At the RPBE level, PtPdCo2 (Pmmm) shows a total magnetic moment per atom of 1.14 μB/atom. At the r²SCAN level, the (110) surface of Cs2 F6 Mo1 Tl1 (Fm-3m) (thickness t = 10.1 Å) shows a total magnetic moment per atom of 0.30 μB/atom. At the r2SCAN+rVV10 level, CdFeBr4 (C2/m) shows a total magnetic moment per atom of 0.67 μB/atom. At the GGA-PBEsol level, Co1 Fe2 V1 (P4/mmm) (remark: doubtful) shows a total magnetic moment per atom of 1.08 μB/atom. At the GGA-PBE level, Co1 Fe3 Ni2 Sn6 (Cmmm) shows a total magnetic moment per atom of 0.52 μB/atom. According to GGA-PBE, the (11-20) surface of ordered FeSe$_{0.5}$Te$_{0.5}$ (P-6m2) (thickness t = 4.0 Å) has a total magnetic moment per atom of 1.79 μB/atom. At the GGA-PBEsol level, the (101) surface of Fe2B (I4/mcm) (6.4 Å film) shows a total magnetic moment per atom of 1.34 μB/atom. According to PBE+U, Fe2 O8 Ta1 V1 (Amm2) has a total magnetic moment per atom of 0.83 μB/atom.